DFT results

crystal & symmetry & system & theory & remark & result \\
\hline
orthorhombic BaAu$_2$P$_4$ & Fddd, no. 70 & missing Au atom & r2SCAN with HSE06 band edges & - & number of unpaired electrons in the 0 charge state 1; number of unpaired electrons in the -1 charge state 0.00 \\
orthorhombic Sr$_2$Al$_2$O$_5$ & Ima2, no. 46 & Dy incorporated on the Sr sublattice, growth conditions giving the lowest defect formation energy & r2SCAN with HSE06 band edges & - & defect formation energy E^f for a mid-gap Fermi level -1.25 eV \\
monoclinic Na$_2$BeSiO$_4$ & P2$_1$/c, no. 14 & Be antisite on the Si site, growth conditions giving the lowest defect formation energy & r2SCAN with HSE06 band edges & further charges may be stable & defect formation energy E^f for a mid-gap Fermi level 1.84 eV \\
rhombohedral La$_2$MgGeO$_6$ & R$\bar{3}$, no. 148 & Er incorporated on the La sublattice, growth conditions giving the lowest defect formation energy & r2SCAN with HSE06 band edges & - & defect formation energy E^f for a mid-gap Fermi level 0.69 eV \\
(31$\bar{1}$) monoclinic Ba$_2$Ti$_3$O$_8$ surface & C2/m, no. 12 & O-terminated, with O and Ti beneath, from the bulk band edges & HSE06 hybrid DFT & - & ionisation energy 6.61 eV \\
CsTmSiS4 & P2_12_12_1 & (001)-oriented surface, Cs-terminated, with S beneath, from the bulk band edges & HSE06 hybrid DFT & 4f levels left out & electron affinity 0.25 eV \\
(10$\bar{1}$) monoclinic Tm(OH)$_2$Cl surface & P2$_1$/m, no. 11 & O-terminated, with H beneath, from the bulk band edges & HSE06 hybrid DFT & 4f levels left out & ionisation energy 7.31 eV \\
cubic C & Fd$\bar{3}$m, no. 227 & substitutional Cu dopant & HSE06 hybrid DFT & - & spectral width of the emission at T = 300 K (e⁻ capture, initial q = 0) 0.31 eV \\